First-principles data

## Ba₂IrZnN (space group P4/mmm), +2% uniaxial strain along [110], other dimensions held
N12 results
remark: without LO-TO splitting
highest zone-center phonon frequency: 851 cm-1

## TaGa₂Co (space group F222)
MACE-MPA-0 (machine-learned potential) results
volume: 14.5 Å³/atom

## LiSn2Cl5 (space group P1)
GGA-PBEsol results
remark: doubtful
hole mass (harmonic mean over directions): 1.058 m_e

## Sb₂S₂Se (space group R3̄m)
LDA results
volume: 23.7 Å³/atom

## CaLaCu4 (space group Imm2)
r²SCAN results
lowest optical phonon at the zone centre (negative if imaginary): 79.55 cm⁻¹

## chalcopyrite CuGaSe₂, +2.25% biaxial strain in the (110) plane
HSE06 results
calculated smallest direct gap: 1.240 eV
energy relative to the unstrained cell: 8.604 meV/atom
mean in-plane stress, positive in tension: 2.706 GPa
experiment: unstrained CuGaSe2 (chalcopyrite, I-42d): band gap = 1.68 eV

## Ti₅Pd (space group Cmmm), +2% uniaxial strain along [100]
HSE06 results
calculated band gap: 0.00 eV

## Ti₆Nb₃NiPd₂ (space group Cmmm)
r2SCAN+rVV10 results
volume: 15.9 Å³/atom